First-principles data

rev-vdW-DF2 run on trigonal bismuth bromide (BiBr3) (P-3) finished: theoretical band gap = 2.7 eV
GW (G0W0@PBE) run on rutile germanium dioxide (P42/mnm) finished: theoretical band gap = 3.6 eV; vs measured: band gap = 4.68 eV (rutile)
GGA-PBEsol run on orthorhombic NbPtSi2 (Pmmm) finished: theoretical band gap = 0.0 eV
BLYP run on Fe3Sn (P63/mmc), spins alternating (0001) planes finished: theoretical band gap = 0.0 eV
GLLB-SC run on monoclinic ScGa2AlO6 (Cm), at 2.5 gigapascals finished: theoretical band gap = 5.3 eV
GGA-PBEsol run on tetragonal Na2MgZnAs2 (P-4m2), -2% (001) biaxial strain finished: theoretical band gap = 0.5 eV
HSE06 hybrid DFT run on orthorhombic lead zirconate (PbZrO3) (Amm2) finished: theoretical band gap = 3.7 eV
GGA-PBEsol run on trigonal InGaBAs3 (P3m1) finished: theoretical band gap = 0.0 eV
HSE06@PBE run on trigonal Ga5AlN6 (P3m1) finished: theoretical band gap = 3.0 eV
GGA-PBEsol run on monoclinic LaLuSe3 (C2/m) finished: theoretical band gap = 0.6 eV
SCAN run on orthorhombic InGa2Al2Sb5 (Imm2), at 6 gigapascals finished: theoretical band gap = 0.7 eV
GGA-PBEsol run on monoclinic Hf3Ti3N4O6 (Cm), +1.2% (001) biaxial strain finished: theoretical band gap = 1.9 eV
vdW-DF-C09 run on monoclinic Ta3Ir2Co6Al (Cm), at 12 gigapascals finished: theoretical band gap = 0.0 eV
GGA-PBE run on tetragonal Nb3TaCN2 (I4mm), at 6 gigapascals finished: theoretical band gap = 0.0 eV
r²SCAN+rVV10 run on monoclinic PtPd2Ni3Si3 (Pm), +2% biaxial strain parallel to (001), zero out-of-plane strain finished: theoretical band gap = 0.0 eV
PBE+D3(BJ) run on tetragonal TlLiOS (P4/nmm) finished: theoretical band gap = 0.0 eV
GW (G0W0@PBE) run on tetragonal strontium titanate (SrTiO3) (P4mm) finished: theoretical band gap = 3.3 eV; vs measured: SrTiO3 (perovskite): band gap = 3.2 eV (n-type anode, band-gap light photon energy)
DFT-LDA run on monoclinic RuCo (Pm) finished: theoretical band gap = 0.0 eV
B3LYP run on tetragonal lithium hexafluorotitanate (Li2TiF6) (P42/mnm), [100] axis strained uniaxially by -1% finished: theoretical band gap = 6.8 eV
revPBE+D3 run on trigonal ordered Cd0.5Zn0.5O (P3m1) finished: theoretical band gap = 0.2 eV
HSE06@PBE run on zinc aluminum selenide (ZnAl2Se4), 2D sheet, at the lattice parameters of ZnAl2S4 finished: theoretical band gap = 1.5 eV
r2SCAN meta-GGA run on tetragonal Fe5Co2Pt2Ni (P4/mmm), [110] axis strained uniaxially by -2% finished: theoretical band gap = 0.0 eV
rev-vdW-DF2 run on trigonal WTiSTe3 (P3m1) finished: theoretical band gap = 0.0 eV
GGA-PBEsol run on monoclinic TiPt2PdSi4 (Pm), -4.5% (001) biaxial strain finished: theoretical band gap = 0.0 eV